Formula	Space group	Case	Functional	Remark	Result
Ge$_{2}$ScSb$_{3}$Te$_{4}$Se$_{4}$	Cm	-	GGA-PBE	doubtful: it includes the strain energy of another functional's geometry	formation energy -0.26 eV/atom
InAl$_{2}$As$_{3}$	P3m1	-	GGA-PBEsol	-	calculated minimum direct band gap 0.790 eV
copper germanium selenide (Cu$_{2}$GeSe$_{3}$)	Cm	-	PBE+D3(BJ)	-	electronic density of states near the Fermi level (within about 0.4 eV) 0.434 states/eV per atom; configurational energy (Imm2 ordering taken as zero) 49.15 meV atom⁻¹
WHfS$_{2}$Te$_{2}$	P$\bar{6}$m2	biaxially strained by -3% in the (0001) plane	LDA (VWN)	-	electronic density of states near the Fermi level (within about 0.2 eV) 0.538 states/eV per atom